HfSnPt2S8 [C2/m]; PBEsol (remark: doubtful); mh* (harmonic average over directions): 0.869 mₑ
orthorhombic KAg3ZrSe2S2 [Cmm2, #35]; PBEsol; mh* (harmonic average over directions): 0.744 mₑ
TaO2 [I41/a], +4.5% shear strain between [110] and [001]; mBEEF; mh* (harmonic average over directions): 2.414 mₑ
cubic Bi12HfO20 [I23, #197], biaxially strained by +3.6% in the (001) plane; PBEsol; mh* (harmonic average over directions): 1.169 mₑ; ΔE vs. the undeformed cell: 14.70 meV/atom; mean in-plane stress (negative in compression): 4.001 GPa
cubic KBaBi [F-43m, #216]; SOGGA (remark: doubtful); mh* (harmonic average over directions): 0.969 mₑ
rhombohedral Mg6SnSSe6 [R3m, #160]; TM; mh* (harmonic average over directions): 0.907 mₑ
monoclinic C4H7I2NTe2 [Cc, #9]; vdW-DF3-opt2; mh* (harmonic average over directions): 3.296 mₑ
C6H11NSe5 [P1], at 8 GPa; r²SCAN+D3(BJ); mh* (harmonic average over directions): 1.102 mₑ